DFT results

When an oxygen divacancy (Va_O–Va_O) in rutile germania (charge-state-specific ground-state geometry) is calculated with HSE06 hybrid DFT (remark: it may have changed its form; not checked against measurements), the change in defect formation energy at +2% biaxial strain in the (001) plane for charge state 0 is -493 meV.
We ran DD-r2SCAN on Li on a lattice site in cubic diamond (carbon) (charge-state-specific ground-state geometry) and found that its minimum principal component of the elastic dipole tensor, charge state -1, Fermi level at the valence band maximum (positive for expansion) is 12.6 eV, its P2 (principal elastic dipole components ordered P1 ≤ P2 ≤ P3, positive = expansive), q = -1, EF = E_VBM is 13.4 eV and its highest principal component of the elastic dipole tensor, P_max (charge state -1, Fermi level at the valence band maximum, positive for expansion of the host) is 23.4 eV.
When gaseous BiCl2(NEtMe) is calculated with PBE0-D3(BJ), the minimum Bi-Cl distance from the central atom to a ligand is 2.439 angstrom, the maximum Bi-Cl distance between the central atom and its ligands is 2.475 angstrom, the Bi-N internuclear separation (center-ligand) is 2.110 angstrom, the q_IAO of the central Bi is 1.13 e and the q(Bi) of the central atom from Bader analysis is 1.53 e.
When N interstitial at the (111) ISF in gold (space group Fm-3m, No. 225) (vs. its ground-state site in the bulk crystal) is calculated with RPBE on rescaled r2SCAN geometries (VASP) (remark: not checked against measurements), the E_site at d = 3.0 Å from the fault center (next to 4 Au) is -0.044 eV.
We ran B2GP-PLYP-D3(BJ)//ωB97X-D3(BJ) on ion-pair production in the gas phase (e + MoSCl → MoCl⁺ + S⁻ + e) (remark: not checked against measurements) and found that its thermodynamic energy threshold E_thr at 0 K is 10.53 eV.
When gaseous Ta(NtBu)(NEtMe) (name: (tert-butylimido)(ethylmethylamido)tantalum) is calculated with ωB97X-D3(BJ), the Hirshfeld partial charge on tantalum is 0.28 e, the Hirshfeld charge on the NtBu ligand is -0.25 e and the Hirshfeld group charge of the methylethylamido (NMeEt) ligand is -0.03 e.
When HfCl4 adsorbed on a full inhibitor layer of acetic acid (bound by AcOH + OH* → C2H3O2* + H2O; 5.6 per nm²), less one molecule per cell, on Cu2O(100) with 5.6 bridging OH per 100 Å² (model for the native oxide on copper) (A = 1.43 nm² per cell) is calculated with transition-state theory on rev-vdW-DF2//r2SCAN+rVV10 (remark: not checked against measurements; with estimated vibrations), the Arrhenius Ea for molecular desorption at 250 °C is 1.37 eV, the 150 °C rate constant for desorption as the intact molecule, as log10(k/s⁻¹) is 1.0, the 250 °C rate constant for desorption as the intact molecule, as log10(k/s⁻¹) is 4.2 and the 350 °C rate constant for desorption as the intact molecule, as log10(k/s⁻¹) is 6.3.
We ran PBEsol on HSE06 geometries on interstitial Fe in α-Al2O3 (space group R-3c) (charge -1, spin 1/2, about C1 symmetry, nucleus: Al with 4 O at 1.79 to 2.04 Å and 1 Fe at 2.16 Å, 2.16 Å from the atom with the most spin) (remark: this charge is never the stable one) and found that its e²qQ/h of ²⁷Al is -14.3 MHz and its site spin magnetisation (Voronoi-cell integration) is -0.035 electrons.
We ran PBEsol ΔSCF on r2SCAN+rVV10 geometries on a C atom (in C5HF6O2; bonded to O and 2 C) of reacted hexafluoroacetylacetone (enol) (split into C5HF6O2 (on Ga and O) and H (on O)) on adsorbate-free β-Ga2O3(010) (coverage 0.73 × 10¹⁴ cm⁻²) (remark: not checked against measurements; the surface is metastable, as it has a lower form; other products may be lower; less sure, as electrons probably drifted into a level that the hole pulls down) and found that its relative C 1s binding energy (zero at C bonded to O and 2 C in Hhfac vapour, 1.31, 1.36 and 1.52 Å from the neighbouring heavy atoms) is -0.99 eV.
We ran LAK on r2SCAN geometries on an O atom (bonded to 3 Ga; 3.04 Å from the defect) at an O vacancy (charge 0; the missing O was bonded to 1 In, 1 Ga and 1 Zn; nearest metals In at 1.6 Å, Ga at 1.7 Å, Zn at 2.2 Å, Zn at 3.0 Å and Ga at 3.6 Å) in non-crystalline InGaZnO4 (remark: such values missed their lab check; a learned potential made the glass) and found that its electric quadrupole coupling constant C_Q of the O-17 nucleus is 5.88 MHz.
We ran rev-vdW-DF2//r2SCAN+rVV10 on trichloro(cyclopentadienyl)hafnium adsorbed on amorphous TiO2 film surface with an areal OH density of 4.1/nm² (A = 1.46 nm² per cell) (remark: not checked against measurements; one patch of a glass that a learned potential made) and found that its adsorption energy for molecular (undissociated) adsorption, negative if favorable is -1.45 eV.
When the PH2⁺ + SiH3 + 2e⁻ channel in electron ionization of gas-phase PH2(SiH3) is calculated with B2GP-PLYP-D3(BJ)//ωB97X-D3(BJ) (remark: not checked against measurements), the thermodynamic energy threshold E_thr at 0 K is 12.75 eV.